Calculated properties

Formula & Symmetry & System & Method & Remark & Surface energy per unit area [J/m2] \\
\hline
Rb3GeTe3(001) surface & C2/c & - & r²SCAN+rVV10 & - & 0.40 \\
scheelite-type NaReO4(213) surface & - & - & r2SCAN & - & 0.24 \\
intermetallic Y2Ag2InSn(10-12) surface & P3m1 & - & r²SCAN+rVV10 & - & 1.19 \\
lanthanum mercury antimonide La2HgSb4 & P-4m2 & (110) facet & r²SCAN+rVV10 & - & 0.83 \\
intermetallic CsAu2Bi2(112) surface & C2/m & - & r²SCAN+rVV10 & - & 0.47 \\
intermetallic Zr4PtGa(211) surface & I422 & - & r2SCAN & - & 1.73 \\
bismuth selenide Bi5Se8 & F-43m & (110) facet & r²SCAN+rVV10 & - & 0.26 \\
BeSiSb2(112) surface & I-42d & - & r²SCAN+rVV10 & may be polar & 1.01 \\
CaSc2Te4 & P2/m & (001) surface & r²SCAN+rVV10 & - & 0.57 \\
yttrium tungsten oxide Y5W2O12 & C2/m & (001) facet & r²SCAN+U & may be polar & 1.42 \\
Fe5(PO4)4 & P-1 & (01-1) surface & r2SCAN & - & 0.79 \\
ordered Hg0.125Zn0.875SnAs2(101) surface & I-4 & - & r2SCAN & may be polar & 0.74 \\